Simulation summary

Task: estimate the MACE-MPA-0 (machine-learned potential) result for rhombohedral NaLiTa$_2$O$_6$ (sodium lithium tantalum oxide) (space group R3) (remark: without LO-TO splitting).
Answer: maximum zone-center phonon frequency (no LO-TO splitting) 917 cm^-1

Q: What does DFT (LDA) give for rhombohedral Ga$_4$SSe$_2$Te (space group R3m)?
A: The lowest q = 0 optical phonon frequency ν$_{opt}$ (minus sign if imaginary) is 20.71 cm^-1.

Q: What does DFT-PBE give for Fe2Co2BC (space group Pm)?
A: The density of states N(E) averaged over approximately E$_F$ ± 0.2 eV is 0.818 states/eV per atom, the electron spin polarization in an energy window around E$_F$ is -54.29 % and the largest local spin magnetic moment μ$_{spin}$ is 1.764 Bohr magnetons.

Q: What does DFT-PBE give for InAlAsSb (space group Pmm2) (+0.75% biaxial strain in the (100) plane)?
A: The lattice parameter along the a axis is 4.332 Å, the b-axis lattice constant is 4.434 Å, the c-axis lattice parameter is 6.238 Å, the crystal density is 4.691 g/cm3, the mean nearest-neighbor separation is 2.625 Å and the shortest Sb–neighbor distance in the first coordination shell is 2.693 Å.

Task: estimate the PBE+D3(BJ) result for W4S7Se (space group P3m1) (+1% biaxial strain in the (0001) plane).
Answer: orientationally averaged effective hole mass (harmonic average) 0.762 mₑ, energy relative to the unstrained structure 3.079 meV per atom and mean in-plane stress σ$_∥$ (positive = tensile) 2.851 GPa

Task: estimate the DFT-r2SCAN result for tetragonal CuO$_6$Pb$_2$Te (space group I4/m) (+2% equibiaxial strain in (001)).
Answer: orientationally averaged effective hole mass (harmonic average) 1.327 mₑ, largest local spin magnetic moment μ$_{spin}$ 0.693 Bohr magnetons, energy relative to the unstrained structure 5.948 meV per atom and mean in-plane stress σ$_∥$ (positive = tensile) 3.560 GPa

Task: estimate the r2SCAN+rVV10 result for NbSn2S3Se3 (space group P3m1) (-4.5% biaxial strain in the (0001) plane).
Answer: Fermi-level density of states 0.243 states/eV per atom

Q: What does rev-vdW-DF2 give for orthorhombic Au$_2$ClI (space group Amm2)?
A: The crystal density is 9.987 g/cm3, the mean nearest-neighbor separation is 2.736 Å, the lattice parameter along the a axis is 3.968 Å, the b-axis lattice constant is 4.413 Å, the c-axis lattice parameter is 10.57 Å and the avg. 1NN shell distance (Au site) is 2.979 Å.